## Sc8CN3 in R-3m, No. 166
r2SCAN results
highest phonon energy ħω_max: 71 meV

## Pd7Cu in Fm-3m
r2SCAN results
rms atomic displacement of palladium per Cartesian direction at 298 K: 0.077 angstrom
rms atomic displacement of copper per Cartesian direction at 298 K: 0.092 angstrom

## CsNiC2N2Br in I4/mmm, No. 139
r2SCAN results
remark: without LO-TO splitting
top zone-centre optical mode: 2218 cm⁻¹

## Ag6SbAsS6 in R3
HSE06 + SOC results
S (undoped, τ ∝ 1/DOS, 900 K): 456 uV/K

## monoclinic W2YKO8, at T = 300 K
r2SCAN results
frequency at which the normalised accumulated lattice thermal conductivity reaches 50%: 55 cm⁻¹
frequency at which the normalised accumulated lattice thermal conductivity reaches 90%: 306 cm⁻¹

## Al4Zr3C6 in R-3m, No. 166, at T = 600 K
r2SCAN results
Λ_median of heat-carrying phonons: 15 nm
thermal-conductivity-weighted median phonon group velocity: 3.6 km/s
median phonon lifetime (heat-carrying modes): 4.0 ps

## Ga2FeS4 in I-42m, No. 121
r2SCAN results
remark: without LO-TO splitting
top zone-centre optical mode: 364 cm⁻¹

## Sr3Cr2TiO9 in C2
r2SCAN+U results
root mean square displacement (RMSD) of Sr along the crystallographic a axis at 298 K: 0.076 angstrom
Sr rms displacement from equilibrium along b, ⟨u_b²⟩^(1/2), at 298 K: 0.075 angstrom
root-mean-square displacement of strontium along the c axis at 298 K: 0.076 angstrom
root mean square displacement (RMSD) of Cr along the crystallographic a axis at 298 K: 0.056 angstrom
Cr rms displacement from equilibrium along b, ⟨u_b²⟩^(1/2), at 298 K: 0.053 angstrom
root-mean-square displacement of chromium along the c axis at 298 K: 0.054 angstrom

## Hf2Ba3Se7 in I4/mmm, No. 139, holes
r2SCAN + SOC results
remark: The undoped crystal's own electrons and holes change the coefficient by 10 μV/K or more up to 10¹⁸ per cm³ at 600 K and up to 10¹⁹ at 900 K, and the second set's often at heavier doping and lower temperature too. Those values, of which some even have their sign reversed, hang on the gap, and on giving electrons and holes the same relaxation time. r2SCAN usually makes a gap too narrow. HSE06 gives these bands a gap of 0.94 eV
peak relaxation-time-normalized power factor at 300 K with S at least 100 μV K⁻¹ in absolute value: 4.8 ×10¹⁰ W/(m K² s)

## AuCN in P6mm, No. 183
r2SCAN+rVV10 results
Au-projected mean phonon frequency: 93 cm⁻¹
C-projected mean phonon frequency: 737 cm⁻¹
N-projected mean phonon frequency: 623 cm⁻¹

## SnLa2O2 in I4/mmm, No. 139
r2SCAN results
cell volume per atom: 23.9 Å3/atom

## Sr3BaO4 in Cmmm, No. 65
r2SCAN results
vibrational Helmholtz free energy at 50 K: 37 meV/atom
vibrational Helmholtz free energy at 100 K: 35 meV/atom
vibrational Helmholtz free energy at 200 K: 19 meV/atom
vibrational Helmholtz free energy at 298 K: -8 meV/atom
vibrational Helmholtz free energy at 600 K: -129 meV/atom
vibrational Helmholtz free energy at 1000 K: -350 meV/atom